aluminum–vanadium neutral-atom pair in isolation, lowest state found, referenced to the free atoms; scalar-relativistic Hartree-Fock (remark: not checked against measurements); interatomic potential at 0.15 Å 10391.5 eV; interatomic potential at 0.2 Å 5937.6 eV; interatomic potential at 0.25 Å 3752.0 eV; interatomic potential at 0.3 Å 2568.5 eV; interatomic potential at 0.35 Å 1766.8 eV; interatomic potential at 0.4 Å 1231.3 eV
an isolated pair of neutral S and Cs atoms, lowest electronic state found, relative to the separate atoms; scalar-relativistic PBE0 (remark: not checked against measurements); interatomic potential at 0.25 Å 9114.1 eV; interatomic potential at 0.3 Å 6061.2 eV; interatomic potential at 0.35 Å 4092.2 eV; interatomic potential at 0.4 Å 2869.4 eV; interatomic potential at 0.45 Å 2087.1 eV; interatomic potential at 0.5 Å 1567.4 eV
lithium–neon neutral-atom pair in isolation, lowest state found, referenced to the free atoms; scalar-relativistic Hartree-Fock (remark: not checked against measurements); interatomic potential at 1.2 Å 3.543 eV; interatomic potential at 1.3 Å 2.187 eV; interatomic potential at 1.4 Å 1.385 eV; interatomic potential at 1.5 Å 0.913 eV; interatomic potential at 1.6 Å 0.636 eV; interatomic potential at 1.8 Å 0.374 eV
iron–rubidium neutral-atom pair in isolation, lowest state found, referenced to the free atoms; scalar-relativistic MP2 (remark: not checked against measurements; far from CCSD(T), as second order isn't enough); interatomic potential at 1.3 Å 26.10 eV; interatomic potential at 1.4 Å 16.54 eV
an isolated pair of neutral He and Ar atoms, lowest electronic state found, relative to the separate atoms; scalar-relativistic MP2 (remark: the same calculation in r2SCAN missed its lab check on noble gases' repulsion below 80 eV); interatomic potential at 0.05 Å 7409.5 eV; interatomic potential at 0.07 Å 4743.2 eV; interatomic potential at 0.1 Å 2836.3 eV; interatomic potential at 0.125 Å 2006.2 eV; interatomic potential at 0.15 Å 1492.6 eV; interatomic potential at 0.2 Å 921.1 eV
tellurium–thallium neutral-atom pair in isolation, lowest state found, referenced to the free atoms; scalar-relativistic LDA (remark: not checked against measurements; lacks spin-orbit coupling, which matters here); interatomic potential at 1.2 Å 145.6 eV; interatomic potential at 1.3 Å 93.77 eV; interatomic potential at 1.4 Å 60.56 eV; interatomic potential at 1.5 Å 38.95 eV; interatomic potential at 1.6 Å 24.67 eV; interatomic potential at 1.8 Å 8.706 eV
an isolated pair of neutral Ge and Br atoms, lowest electronic state found, relative to the separate atoms; scalar-relativistic MP2 (remark: not checked against measurements); interatomic potential at 1.8 Å -0.139 eV; interatomic potential at 2 Å -2.697 eV
pair of neutral Zr atoms in vacuum, lowest state found, referenced to the free atoms; scalar-relativistic CCSD(T) (remark: not checked against measurements); interatomic potential at 1.6 Å 9.645 eV; interatomic potential at 1.8 Å 1.207 eV; interatomic potential at 2 Å -1.892 eV; interatomic potential at 2.2 Å -2.763 eV
phosphorus–nickel neutral-atom pair in isolation, lowest state found, referenced to the free atoms; scalar-relativistic CCSD(T) (remark: not checked against measurements; less sure, as one determinant describes the pair poorly); interatomic potential at 1.5 Å 2.649 eV
palladium–iodine neutral-atom pair in isolation, lowest state found, referenced to the free atoms; scalar-relativistic PBE0 (remark: not checked against measurements); interatomic potential at 0.35 Å 9088.7 eV; interatomic potential at 0.4 Å 6296.9 eV; interatomic potential at 0.45 Å 4564.1 eV; interatomic potential at 0.5 Å 3394.6 eV; interatomic potential at 0.6 Å 1929.1 eV; interatomic potential at 0.7 Å 1114.9 eV
rhodium–thallium neutral-atom pair in isolation, lowest state found, referenced to the free atoms; scalar-relativistic LDA (remark: not checked against measurements); interatomic potential at 0.9 Å 463.4 eV; interatomic potential at 1 Å 292.4 eV
sodium–aluminum neutral-atom pair in isolation, lowest state found, referenced to the free atoms; scalar-relativistic ωB97M-V (remark: not checked against measurements); interatomic potential at 0.8 Å 94.00 eV; interatomic potential at 0.9 Å 57.69 eV; interatomic potential at 1 Å 36.87 eV; interatomic potential at 1.1 Å 24.62 eV; interatomic potential at 1.2 Å 17.16 eV; interatomic potential at 1.3 Å 12.41 eV
phosphorus–germanium neutral-atom pair in isolation, lowest state found, referenced to the free atoms; scalar-relativistic LDA (remark: not checked against measurements); interatomic potential at 0.5 Å 945.0 eV; interatomic potential at 0.6 Å 531.5 eV; interatomic potential at 0.7 Å 299.7 eV; interatomic potential at 0.8 Å 177.4 eV; interatomic potential at 0.9 Å 110.3 eV; interatomic potential at 1 Å 70.66 eV
silicon–lanthanum neutral-atom pair in isolation, lowest state found, referenced to the free atoms; scalar-relativistic r2SCAN (remark: not checked against measurements; r2SCAN's free La atom has a configuration that isn't the lowest in CCSD(T)); interatomic potential at 1.6 Å 11.51 eV; interatomic potential at 1.8 Å 3.001 eV; interatomic potential at 2 Å -0.950 eV; interatomic potential at 2.2 Å -2.603 eV
zinc–cesium neutral-atom pair in isolation, lowest state found, referenced to the free atoms; scalar-relativistic MP2 (remark: not checked against measurements); interatomic potential at 1.6 Å 18.45 eV; interatomic potential at 1.8 Å 9.954 eV; interatomic potential at 2 Å 5.788 eV; interatomic potential at 2.2 Å 3.554 eV; interatomic potential at 2.4 Å 2.256 eV; interatomic potential at 2.6 Å 1.462 eV
an isolated pair of neutral H and Lu atoms, lowest electronic state found, relative to the separate atoms; scalar-relativistic ωB97M-V (remark: not checked against measurements); interatomic potential at 1.3 Å 0.082 eV; interatomic potential at 1.4 Å -1.245 eV; interatomic potential at 1.5 Å -2.142 eV